We ran HSE06 on an O vacancy near the interface of amorphous ZrO2 on amorphous SiO2 (2.0 Å into the amorphous ZrO2 from interface 2, at a site bonded to 3 Zr) (remark: one site in one model; a metastable level; the glass itself may hold the carrier; not converged with the cell's size; this method missed its lab check) and found that its defect level (+1/0) above EV of a-ZrO₂ is 4.54 eV, its E_CBM(a-ZrO₂) − ε(+1/0) is 0.52 eV, its defect level (+1/0) above EV of a-SiO₂ is 5.04 eV and its E_CBM(a-SiO₂) − ε(+1/0) is 2.44 eV.

We ran r²SCAN on O_i point defect near the interface of a-ZrO₂ on a-Al₂O₃ (located 0.2 Å from interface 2 within a-Al₂O₃, at q = 0 bonded to 1 Al + 1 O + 2 Zr, at q = -2 bonded to 2 Al + 1 Zr) (remark: one site in one model; a metastable level in HSE06; the same calculation in HSE06 missed its lab check) and found that its defect level (0/-1) above EV of a-ZrO₂ is 1.44 eV.